Compound  Space group  System  Functional  Remark  Result
formation of CHOH* and O* from HCOOH* on the Mo(110) slab with EtCp preadsorbed at a surface density of 2.3 nm⁻²  -  in-plane cell area 1.75 nm²  harmonic transition-state theory on rev-vdW-DF2  this method missed its lab check on clean surfaces' barriers  log₁₀ of the forward rate constant kf (s⁻¹) at 200 °C 6.7; log₁₀ of the forward rate constant kf (s⁻¹) at 300 °C 7.8; log₁₀ of the forward rate constant kf (s⁻¹) at 400 °C 8.6; log10(k_rev/s⁻¹) at 300 °C, per site at unit coverages -3.2
GeS2 in non-crystalline form  -  reaction S-S + CH3OH → S-OCH3 + H-S of one molecule with one S-S bond, at one 2.06 Å bond picked for a low product, with the attacked S bonded to 1 S and 1 Ge, and the leaving S to 1 S and 1 Ge at an angle of 95° to the bond, in the product  r2SCAN+rVV10  a learned potential made the glass  Bader charge on the attacked S atom 0.23 e; partial charge (Bader) on the leaving S -0.31 e; net Bader charge on the reacting molecule's O -1.09 e; partial charge (Bader) on the transferred H 0.01 e
hexagonal SiC (carborundum)  P63mc  Be_Si at a 30° Si-core Shockley partial on the (0001) basal plane, 4H polytype, Burgers vector 1/3⟨1-100⟩, line along ⟨11-20⟩, glide plane (0001), core structure: glide set, with its core atoms paired along the line, one defect per 12.3 Å of line  HSE06 on r2SCAN geometries  not checked against measurements  equilibrium charge state q at the dislocation core for EF = E_VBM + Eg/2 0.00 e; stable q (bulk site, EF − EV = Eg/2) -2 e; (0/-1) transition level above the bulk valence band maximum for the defect at the dislocation core 2.38 eV; (-1/-2) transition level above the bulk valence band maximum for the defect at the dislocation core 2.61 eV; (0/-1) transition level above the bulk valence band maximum for the defect in bulk material 0.26 eV; (-1/-2) transition level above the bulk valence band maximum for the defect in bulk material 1.12 eV
a single V adatom on monolayer MoSe2  -  -  transition-state theory on rev-vdW-DF2 with r2SCAN+rVV10's prefactor  the same calculation in r2SCAN+rVV10 missed its lab check on barriers; a closer site of lower spin may have been missed  site-to-site jump frequency per path along the easiest direction at 25 °C 470 s⁻¹; site-to-site jump frequency per path along the easiest direction at 100 °C 54000 s⁻¹; site-to-site jump frequency per path along the easiest direction at 250 °C 1.2e+07 s⁻¹; site-to-site jump frequency per path along the easiest direction at 400 °C 2.5e+08 s⁻¹
tetragonal TaP (tantalum monophosphide)  I41md  freestanding 1.14 nm (001) film, asymmetric slab of 8 atomic layers, ordered Cl adlayer (9 atoms/nm²) on the Ta-terminated top surface, 300 K, transport along the lower-conductivity in-plane <100> direction  RPBE on rescaled r2SCAN geometries  not checked against measurements  ballistic conductance per unit width 3.44 G₀/nm; specific ballistic conductance Gb/A 0.232 ×10¹⁵ S/m²; Sharvin conductance per unit area relative to the bulk value 4.61; conductivity relative to bulk at the same constant relaxation time 2.99
alpha-aluminium oxide  -  complex of a C dopant on an Al site and a Hf dopant on an Al site (CAl–HfAl), charge +1, spin 1/2, about C3 symmetry, nucleus: Al with 6 O at 1.77 to 2.21 Å, 3.0 Å from the atom with the most spin, mean of 3 alike  HSE06  this charge is never the stable one  Voronoi atomic spin population ρ 0.003 electrons; s-orbital spin population in the atom's PAW sphere 0.001 electrons; net p-electron spin within the atom's projector augmented-wave sphere 0.001 electrons
alpha-cristobalite SiO2 (101) surface carrying 4.9 × 10¹⁴ single silanols/cm²  -  band of the O-H stretch of weakly hydrogen-bonded OH bonded to Si (the 3rd highest in wavenumber of 3 such; one mode per cell) at the reacting site after the step Zr-O-H* + HfCl4 → Zr-O-HfCl3* + HCl (earlier: ZrCl4 binds at O-H and loses Cl as HCl, then H2O replaces the grafted group's Cl with OH, releasing HCl (three times)), in-plane cell area of 1.6 nm²  r2SCAN+rVV10  not checked against measurements; the product may have lower forms  absolute IR intensity A per cell (E-field perpendicular to the surface) 160 km/mol
cubic indium monophosphide  F-43m  complex of a Cd dopant on an In site and a Cd dopant on an In site (CdIn–CdIn), charge -1, spin 1/2, about C2v symmetry, nucleus: P with 3 In at 2.54 to 2.55 Å and 1 Cd at 2.58 Å, 4.14 Å from the atom with the most spin, mean of 2 alike  DD-PBE0 on HSE06 geometries  probably depends on the cell's size  Voronoi atomic spin population ρ 0.092 electrons
a-GaZnO (Ga:Zn = 1:1)  -  O atom (bonded to 1 Ga and 3 Zn; 3.87 Å from the defect) at interstitial H (charge +1; as a hydroxyl; nearest metals Ga at 2.4 Å, Zn at 2.7 Å, Ga at 2.8 Å, Zn at 2.8 Å and Ga at 3.4 Å)  LAK on r2SCAN geometries  such values missed their lab check; a learned potential made the glass  ¹⁷O quadrupole coupling C_Q (eQV_zz/h) -2.66 MHz
amorphous Ga-Zn-O (Ga:Zn = 1:2) containing one interstitial N2 molecule  -  mean of sites neighboring voids, εF at the CBM, chemical potential set by N2 gas  HSE06 (relaxed in HSE06)  a learned potential made the glass; not checked against measurements; without dispersion  E_form, charge state 0 0.59 eV
the aqueous cleavage of the Sn-O bond of Sn(CH3)(OH)2-OSn(OH)2CH3 (a cluster model of a tin-oxo resist) by H2O2 (keeping its O-O bond)  -  3 further explicit waters, etchant at 1 mol/L, a path on which the metal first binds the new group  ωB97M-V/C-PCM//B3LYP-D4  this method missed its lab check; includes the metal's uptake of water; the metal may hold too few waters; forms with a further bridge, which can be much lower, were left out  Gibbs free energy of the reactant complex relative to the separated reactants at 25 °C -25.2 kJ/mol; ΔG‡(TS1) vs. separated reactants (Sn–O formation, 25 °C) -15.0 kJ/mol; ΔG for forming the first intermediate, with the bond unbroken and a new non-water ligand on the metal, from the separate reactants at 25 °C -28.1 kJ/mol; Gibbs free energy of the second transition state (H transfer) relative to the separated reactants at 25 °C -19.5 kJ/mol; Gibbs free energy change at 25 °C from the separated reactants to the second intermediate, with the bond intact and a new non-water ligand on the metal center -23.2 kJ/mol; ΔG‡ for Sn-O bond cleavage via TS3 measured from the separated reactants at 25 °C -7.6 kJ/mol
m-hafnium dioxide  -  Os dopant on a Hf site (OsHf), charge +1, spin 3/2, about C1 symmetry, nucleus: Hf with 7 O at 2.04 to 2.21 Å, 3.19 Å from the atom with the most spin  HSE06  hardly checked against measurements for such a metal; the isotropic part lacks core polarization  hafnium-177 hyperfine interaction tensor eigenvalue closest to zero 9.44 MHz; ¹⁷⁷Hf principal hyperfine coupling constant (middle by magnitude) 9.90 MHz; principal component of A(¹⁷⁷Hf) with the largest absolute value 11.8 MHz
V_O–2H complex near the interface of SiO2 on the polar GaN faces  -  0.7 Å inside the a-SiO2 layer, measured from interface 1 with the Ga-face (0001) of GaN  HSE06  one site in one model; not checked against measurements  binding energy (positive if bound) relative to 2 separate atoms of interstitial H 3.9 Å into the amorphous SiO2 (Fermi level at mid-gap of GaN) -1.08 eV; binding energy (positive if bound) relative to 2 separate atoms of interstitial H 3.9 Å into the amorphous SiO2 (Fermi level at the CBM of GaN) 1.90 eV
polar o-phase (Pca21) Hf0.5Zr0.5O2 (001) layer between two grounded Si-terminated CoSi2 (001) contacts  -  8 cation planes thick, ordered alloy, fluorite-type CoSi2 strained to fit the film, abrupt single-domain model, polarization counted from cubic fluorite, with 1/2 O removed for each outermost cation at its top interface  r2SCAN+rVV10  not checked against measurements; the electrode is strained by up to 5.1%  polarisation-induced change in mean electron barrier Δφn (both interfaces, up state minus down state) -0.28 eV; [E(P↑) − E(P↓)]/A 0.17 J/m2; VTE at which both polarities are equally favorable in energy (first-order estimate) -0.16 V
HfZrO4 (hafnium zirconate)  Pc  S dopant on an O site (SO), on the O sublattice with 2 Hf and 2 Zr neighbours, average bond length 2.19 Å, total magnetization 0 μB for q = +6 and 1 μB for q = +5  HSE06  it has rearranged away from the named sites; one charge is never the lowest (negative U); an unsure charge correction; a lower structure may be missing  generalised configuration coordinate offset ΔQ between the +6 and +5 charge states 3.99 amu^½ Å; maximum atomic displacement between charge states +6 and +5 0.43 Å
tetragonal ZrSiO4 (zirconium(IV) silicate)  I41/amd  complex of a F dopant on an O site and a La dopant on a Zr site (FO–LaZr), charge +1, spin 1/2, about C1 symmetry, nucleus: La with 7 O at 2.25 to 2.46 Å and 1 F at 2.41 Å, part of the defect, 4.87 Å from the atom with the most spin  HSE06  the defect's images may have set the spin's place; the isotropic part lacks core polarization  isotropic HFCC for lanthanum-139 10.7 MHz; anisotropic ¹³⁹La hyperfine coupling constant b (A∥ = a + 2b) 6.95 MHz
tetragonal P42/nmc Hf0.5Zr0.5O2 with C occupying 3.12% of anion sites and compensating V_O on 3.12% of O sites  -  0 GPa, Hf16Zr16C2O60 quasirandom supercell, single configuration  r2SCAN+rVV10  -  calculated density 8.279 g cm⁻³; effective polar phonon frequency ω_eff 220 cm-1
P vacancy near the interface between Al2O3 and In-terminated InP(001)  -  1.9 Å into the InP from interface 2, the lower cation-terminated (001) face of InP against Al2O3, at a site bonded to 4 In, Fermi level at the VBM of InP, against black P  HISS  one site in one model; not checked against measurements  E_form(q = -1) 4.36 eV; E_form(q = -2) 6.49 eV; E_form(q = -3) 8.53 eV
trigonal Ni2Al3  P-3m1  freestanding 0.4 nm (11-20) film, at 300 K, for charge transport in the [1-100] direction in a slab of 2 atomic planes  RPBE on rescaled r2SCAN geometries  not checked against measurements  ballistic conductance per unit width 5.81 G₀/nm; specific ballistic conductance Gb/A 1.11 ×10¹⁵ S/m²; Sharvin conductance per unit area relative to the bulk value 1.89; conductivity relative to bulk at the same constant relaxation time 1.25
adsorbed HCp on the (110) surface of RuAl terminated by both aluminum and ruthenium  -  -  detailed balance with unit sticking on RPBE//rev-vdW-DF2  the same calculation in rev-vdW-DF2 missed its lab check on binding energies  log10 of the desorption rate constant in s⁻¹ at 200 °C 9.7; log10 of the desorption rate constant in s⁻¹ at 300 °C 11.1; log10 of the desorption rate constant in s⁻¹ at 400 °C 12.0
monoclinic HfO2(010) between Mo(110) electrodes with 5.6 more O per nm²  -  added Si atom (bonded to 8 Mo at 2.47 to 3.05 Å; 0.4 Å into the electrode from the electrode's outer plane) at Si on Mo's site (0.4 Å into the electrode from the electrode's outer plane) in a stack  PBEsol ΔSCF on r2SCAN geometries  atoms' shifts narrowly missed their lab check; one small model of the interface; includes a wider rearrangement of the stack  Fermi-level-referenced Si 2p binding energy (calibrated with one measured line) 99.40 eV
clean Cu(100) surface  -  N atom (bonded to O, and to 4 Cu of the surface) of intact adsorbed NO, surface coverage 0.99 nm⁻²  r2SCAN ΔSCF on r2SCAN+rVV10 geometries  -  N 1s BE (vs. EF, one-point calibration to experiment) 399.16 eV
reaction C2H2* → 2 CH* on Al-terminated D023-ZrAl3(110)  -  -  rev-vdW-DF2  not checked against measurements  energy of reaction with all species adsorbed separately 0.13 eV
amorphous indium gallium zinc oxide with an atomic ratio of In:Ga:Zn = 3:2:1  -  O atom (bonded to 3 In; 3.23 Å from the defect) at interstitial H (charge -1; as H on metal; nearest metals Ga at 1.7 Å, Ga at 1.9 Å, Ga at 2.8 Å, Ga at 2.9 Å and In at 3.3 Å)  LAK on r2SCAN geometries  such values missed their lab check; a learned potential made the glass; usually not the lowest form at this charge  ¹⁷O quadrupole coupling C_Q (eQV_zz/h) 4.17 MHz